Simulation summary

Crystal, Space group, Theory, Remark, Bulk-to-shear modulus ratio, Longitudinal wave speed c_L [km/s], Shear sound velocity [km/s], Mean sound speed [km/s], T_Debye [K], κ_min [W/mK]
LaRu2CP, Cmcm, DFT-r2SCAN, "metallic, and in good metals electrons carry most of the heat", 2.31, 5.93, 3.11, 3.48, 414, 1.1
tetragonal Ti2Pt2GaSb, "I-42d, tetragonal", DFT-r2SCAN, -, 2.47, 4.85, 2.48, 2.78, 312, 0.77
tetragonal TbScSb, "P4/nmm, tetragonal", r²SCAN+rVV10, "metallic, and in good metals electrons carry most of the heat", 1.62, 4.44, 2.59, 2.87, 290, 0.62
Sc5SiSe5, C2/m, DFT-r2SCAN, "metallic, and in good metals electrons carry most of the heat", 1.46, 5.61, 3.36, 3.72, 395, 0.87